ordered Ga0.4Al0.6As (space group Cm)
functional: GGA-PBEsol
mean electron effective mass: 0.08 electron masses

C8H10INO (space group P-1)
functional: r2SCAN+D3(BJ)-ATM
formation energy: -0.26 eV per atom